Calculated properties

compound; space group; case; functional; nearest-neighbour Ta–Sb distance, charge state +1 [Å]; displacement of Ta from the lattice site in charge state +1 [Å]; nearest-neighbour Ta–Sb distance, charge state 0 [Å]; displacement of Ta from the lattice site in charge state 0 [Å]
tetragonal GaAlSb2; P-4m2; Ta_Al, ordered phase of the alloy; DD-RSH-CAM; 2.71; 0.04; 2.72; 0.03